Simulation summary

r2SCAN gives AlF₃ (P1, triclinic) a net spin moment of 0.0 μB per atom.
HSE06 gives Ti4SnO10 (P-1) a net spin moment of 0.0 μB per atom.
r2SCAN predicts that ScTeS (C2/m, monoclinic) has a net spin moment of 0.0 μB per atom.
r2SCAN gives Ag7Nb8O24 (R3) a net spin moment of 0.0 μB per atom.
r²SCAN+rVV10 gives BaZnSbF (P4/nmm) a net spin moment of 0.0 μB per atom.
r2SCAN predicts that AgAuSc₂O₄ (P6̄m2, hexagonal) has a net spin moment of 0.0 μB per atom.
r²SCANh gives Bi₂MgTe₄ (C2/m, monoclinic) a net spin moment of 0.0 μB per atom.
r²SCAN+rVV10 gives K₃VS₄ (Pnma, orthorhombic) a net spin moment of 0.0 μB per atom.